trigonal Hg2Cd2SSe3 in P3m1, #156
functional: TASK
mean electron mass: 0.09 electron masses

ullmannite-type BiIrS, -2.4% [001] uniaxial strain
functional: PET-OMat-S (machine-learned potential)
volume: 19.7 Å³ per atom

orthorhombic ordered Ta2.5Nb2.5Mn in Pmm2, #25, Pmm2-ordered, unlike-pair fraction 34%
functional: MACE-MPA-0 (machine-learned potential)
energy relative to the Pmmm order: 0.074 meV/atom

tetragonal Al4Pd5Mg in P4/mmm, #123, -2% biaxial strain parallel to (100)
functional: LDA
density of states within about 0.2 eV of the Fermi level: 0.337 states/eV per atom

Ir2NiCuAl6 in Amm2
functional: LDA
density of states within about 0.2 eV of the Fermi level: 0.341 states/eV per atom

tetragonal NiTi4 in I4/m, #87
functional: LDA
remark: doubtful: the average over energy may be far from the value at the Fermi level itself, and can even change the other way
density of states within about 0.2 eV of the Fermi level: 1.395 states/eV per atom

monoclinic Sn2Cd2Sb3P in C2, #5
functional: GGA-PBEsol
calculated band gap: 0.00 eV

orthorhombic NbGaF8 in Cmmm, #65
functional: N12
remark: doubtful: it includes the strain energy of another functional's geometry
energy of formation: -2.89 eV per atom